According to optB88-vdW//rev-vdW-DF2, the reaction iPr-amd* → CH3CH(CH3)NCCH3* + CH3CH(CH3)N* on Al/Cu-terminated η2-CuAl(001) (axes b < c < a) (iPr-amd: N,N'-diisopropylacetamidinate) (remark: not checked against measurements) has a reaction energy relative to isolated adsorbed species, without coadsorbate interactions of 0.06 eV.
At the PBEsol on r2SCAN+rVV10 geometries level, an unsupported (101) nanosheet comprising 6 cationic layers of t-ZrO2 (P42/nmc) (indexed on a 3.6 × 3.6 × 5.2 Å cell, with 2 H2O taken up on each face, doped with 1 Si for Zr per 45 Å² cell, dopants in the outermost cation layer) (remark: not checked against measurements; sensitive to the arrangement of H) shows an E_vac offset change vs. undoped film (dopant-side face − far face) of 0.07 eV.